Calculated properties

Compound & Theory & Remark & Result \\
\hline
CoAl(110) in contact with β-YF3-structured YF$_3$(111) & r²SCAN+rVV10 & - & interface spacing 1.93 Å \\
Pm-3m ScAl3(100) on C2/c LaNbO4(010) & r²SCAN+rVV10 & - & shortest nearest-neighbour distance across the interface 2.05 Å; potential step due to the interface dipole 0.59 eV \\
Mo$_2$N/CdSe(0001) Schottky contact & r²SCAN with HSE06 band edges & this method failed its lab check & n-type barrier height -0.46 eV; p-type barrier height 1.88 eV \\
MoSi2-type TaNi$_2$(110)/hexagonal Si$_3$N$_4$(0001) & r²SCAN+rVV10 & - & shortest nearest-neighbour distance across the interface 1.96 Å; potential step due to the interface dipole -0.29 eV \\
L12 Ni$_3$Si(110)/hexagonal Si$_3$N$_4$(10-10) & r²SCAN+rVV10 & - & shortest nearest-neighbour distance across the interface 1.89 Å; potential step due to the interface dipole -0.50 eV \\
SbZr on amorphous SiO2 & DFT-r2SCAN & a learned potential made the glass & effective metal work function 4.146 eV; work function of the metal surface exposed by separating the interface 4.297 eV; unrelaxed interfacial separation energy per unit area 0.281 J/m² \\
orthorhombic PbZrO$_3$(001) (distorted by relaxation)/cubic Fe(100) & r²SCAN+rVV10 & an idealized interface; this method failed its lab check & frozen-ion inverse interfacial capacitance -1.3 m²/F; excess equivalent oxide thickness Δt$_{eq}$ at fixed ionic positions -0.5 Å \\
ZrTe3 on In2AsP(001) & DFT-r2SCAN & - & specific interface energy γ$_i$ 0.31 J/m² \\